formula	system	theory	result
4H-SiC	F-B pair (F_i–B_C), 4H polytype, charge +4, Cs symmetry, atom: the defect's B, with 3 C and 3 Si as neighbours	PBEsol at r2SCAN's lattice	largest wavenumber from the one-atom partial Hessian (rest of the 96-site supercell frozen, one k-point) 572 cm⁻¹
wurtzite GaN	N-Sn pair (N_i–Sn_Ga), charge 0, C1 but nearly Cs symmetry, atom: the defect's N, with 1 N, 2 Ga and 1 Sn as neighbours	DFT-r2SCAN	Einstein wavenumber ν̃_E in the stiffest direction with the remaining atoms held fixed 838 cm⁻¹; Einstein wavenumber along the intermediate principal axis (all other atoms fixed) 499 cm⁻¹; ν̃_E (softest axis, all other atoms fixed) 474 cm⁻¹